Calculated properties

At the r²SCAN level, Zr$_{4}$SnGe (zirconium tin germanide) (space group P4/mcc) shows a N(E$_{F}$) including spin-orbit coupling of 0.48 per eV per atom.

According to r²SCAN, TiW6Cr (space group P4/mmm) has an imaginary part of the dielectric constant due to interband transitions at 3 eV of 19 and an imaginary part of the dielectric constant due to interband transitions at 5 eV of 20.

According to r²SCAN, the Mg-In-Ga compound Mg$_{12}$In$_{5}$Ga$_{2}$ (space group C2/m) has a density of states at the Fermi level of 0.33 per eV per atom.

According to r²SCAN, the Zr-Au-Zn compound Zr$_{2}$AuZn$_{6}$ (space group P$\bar{3}$m1) has an unscreened Drude plasma energy of 4.13 eV, a first (lowest) plasmon energy of 13.77 eV, a negative of the ratio of the real to the imaginary part of the permittivity at 633 nm of 0.17, a solar absorptance α$_{s}$ (opaque) of 39 %, a VLT (10 nm film) of 27 % and a spectral width of the hyperbolic regime of 0.00 eV.

At the r²SCAN level, the Ca-Ni-Ga compound Ca$_{2}$Ni$_{2}$Ga$_{3}$ (space group C2/m) shows a cell volume per atom of 18.2 Å³ per atom.

According to r2SCAN+U, Li$_{2}$MnBr$_{4}$ (lithium manganese bromide) (space group Cmmm) has a ΔE to next VB (same spin) of 0.03 eV.

According to r²SCAN, Hf2ZrNiPd3As4 (space group Pm) has a plasma frequency of 0.92 eV, a Fermi-surface rms average of v$_{F}$ of 2.13 ×10⁵ m/s, a resistivity–mean free path product (ρλ) of 137 ×10⁻¹⁶ Ω m², a minimum plasma frequency of 0.58 eV, a maximum plasma energy ħω_p of 1.19 eV and a resistivity scaling figure of merit ρλ for the best axis of 78.3 ×10⁻¹⁶ Ω m².

At the r2SCAN+U+rVV10 level, RbCuMoCl$_{6}$ (rubidium copper molybdenum chloride) (space group C2) shows a n(Cl 3p) per atom summed over filled states of 5.5 and a mean energy of the filled chlorine 3p states measured from the valence band edge of -2.51 eV.

According to r2SCAN+U shifted to the HSE06 gap, Sr2LaFe3O9 (space group P-3m1) has a refractive index n (λ → ∞) of 3.89, a high-frequency dielectric constant ε$_{∞}$ of 15.2, a RI at 589 nm of 1.74, a long-wavelength birefringence of 1.086, a birefringence at 589 nm of 0.055 and a direct absorption onset at α = 1 μm⁻¹ of 0.67 eV.

At the r²SCAN level, Zr2NiRh5 (space group Pbam) shows a partial DOS of Zr 4d states at E$_{F}$ per eV and Zr atom of 0.47, a partial DOS of Ni 3d states at E$_{F}$ per eV and Ni atom of 0.84 and a partial DOS of Rh 4d states at E$_{F}$ per eV and Rh atom of 0.72.

According to r2SCAN+rVV10, PbGaIBr$_{4}$ (space group C2/m) has a n(I 5p) per atom summed over filled states of 5.2, a mean energy of the filled iodine 5p states measured from the valence band edge of -0.74 eV, a n(Br 4p) per atom summed over filled states of 5.3 and a mean energy of the filled bromine 4p states measured from the valence band edge of -1.61 eV.

According to GW (G₀W₀@r2SCAN), Sc$_{2}$TeSe$_{2}$ (space group Immm) has a calculated direct band gap of 2.40 eV, a quasiparticle renormalization factor Z at the VBM of 0.77, a quasiparticle residue at the bottom of the conduction band of 0.73, a calculated band-gap energy (incl. SOC) of 1.62 eV and a calculated lowest direct bandgap including spin-orbit interaction of 2.33 eV.

At the r2SCAN+rVV10 level, Ta4SeS (space group P4mm) shows a ρλ along the worst axis of 38.0 ×10⁻¹⁶ Ω m².

At the r²SCAN level, the 193Ir Mössbauer spectrum of NbIr3In2 (space group P4/mmm) shows a mean isomer shift δ with respect to metallic iridium of -0.29 mm/s.

According to r²SCAN, MoFe4Pt (space group F-43m) has an elastic modulus c$_{11}$ of 287 GPa, an elastic modulus c$_{12}$ of 147 GPa and an elastic modulus c$_{44}$ of 127 GPa.

According to r2SCAN+U, Mn$_{2}$(PO$_{4}$)Cl (space group Pna2$_{1}$) has an average QTAIM atomic volume of Mn of 11.3 Å3, an average QTAIM atomic volume of P of 2.8 Å3, an average QTAIM atomic volume of O of 14.8 Å3 and an average QTAIM atomic volume of Cl of 29.0 Å3.